Computed values

Formula  Space group  Functional  Mean ε2 of the transitions between bands from 800 to 2500 nm  Mean absorption of a small sphere in water from 700 to 1350 nm [μm² per μm³]  Mean absorption of a small sphere in water from 400 to 700 nm [μm² per μm³]
Pr$_4$BiPdSe$_3$  Amm2  r2SCAN+rVV10  18.3  13.3  18.5